DFT results

1. ordered Si0.5Sn0.5 in Pmma: PBE elastic Debye temperature θD 300.2 K
2. awaruite (Ni3Fe): PW91 elastic Debye temperature θD 491.1 K [measured: Ni3Fe (phase not stated): Debye temperature 400 K (calorimetric, approximate value, specific heat)]
3. cobalt (Co) in Fm-3m: RPBE elastic Debye temperature θD 485.4 K [measured: Debye temperature 410 K (cubic)]
4. Ba2LaNbO6 in C2/m: PBEsol elastic Debye temperature θD 347.3 K
5. ordered Ga0.5Al0.5Sb in Cm: PET-MAD-S 1.6 (machine-learned potential) elastic Debye temperature θD 263.7 K
6. In4P2AsSb in Amm2: r2SCAN elastic Debye temperature θD 253.2 K
7. AgCu3OS in R3m: PBE elastic Debye temperature θD 159.0 K
8. calcium digermanide (CaGe2) in P-3m1: LDA elastic Debye temperature θD 292.4 K
9. ordered Sn0.2Si0.8C in Cm: PET-MAD-S 1.6 (machine-learned potential) elastic Debye temperature θD 885.8 K
10. CuPt-ordered Al0.5Ga0.5As: MACE-MPA-0 (machine-learned potential) elastic Debye temperature θD 325.9 K
11. zinc silicon phosphide (ZnSiP2) in I-42d, in the unit cell of ZnGeP2: r2SCAN elastic Debye temperature θD 508.8 K [measured: unstrained ZnSiP2 (I-42d): Debye temperature 445.2 K (calorimetric, extrapolated to 0 K)]
12. Ga3PAs2 in P3m1: r2SCAN elastic Debye temperature θD 378.7 K
13. wurtzite SiGe in P63mc: r2SCAN elastic Debye temperature θD 478.2 K
14. CoNi2B3 in Cmcm: PET-OMat-S (machine-learned potential) elastic Debye temperature θD 664.8 K
15. ordered Hf0.5Ti0.5N in P4/mmm, in the unit cell of HfZrN2: LDA elastic Debye temperature θD 574.6 K
16. GaAl5P3Sb3 in Cm: LDA (remark: doubtful) elastic Debye temperature θD 343.0 K
17. TiGeO4 in Cmmm: PBE elastic Debye temperature θD 730.7 K
18. wurtzite MgSe in P63mc: r2SCAN elastic Debye temperature θD 261.1 K
19. Al4PAsSb2 in Pm: PET-OMat-S (machine-learned potential) elastic Debye temperature θD 346.0 K
20. ordered In0.75Sc0.25N in P3m1: r2SCAN elastic Debye temperature θD 402.3 K
21. In2AlSbAs2 in Cm: PET-OMAD-S (machine-learned potential) elastic Debye temperature θD 240.0 K
22. In2B3As5 in Imm2: PET-OMAD-S (machine-learned potential) elastic Debye temperature θD 371.8 K
23. CoAuSn2 in P-3m1: PBE elastic Debye temperature θD 246.6 K
24. ZrAg in P4/mmm: PET-MAD-S 1.6 (machine-learned potential) elastic Debye temperature θD 214.3 K
25. Ga5AlP5As in Cm: GFN1-xTB (tight binding) elastic Debye temperature θD 338.5 K
26. hexagonal close-packed aluminum: PBE elastic Debye temperature θD 383.4 K [measured: Al (Fm-3m): Debye temperature 428 K (referred to 0 K)]
27. In2AlP3 in I-4m2: PBEsol elastic Debye temperature θD 342.5 K
28. CSi5 in P3m1: r2SCAN elastic Debye temperature θD 693.2 K
29. ordered Sc0.5In0.5N in P-4m2: revPBE elastic Debye temperature θD 395.9 K
30. PbSrZr2O6 in Pmm2: PBE elastic Debye temperature θD 384.3 K
31. zirconia (ZrO2) in Pca21: PET-OMat-S (machine-learned potential) elastic Debye temperature θD 594.6 K
32. Y2STe2 in P-6m2: PBE elastic Debye temperature θD 194.4 K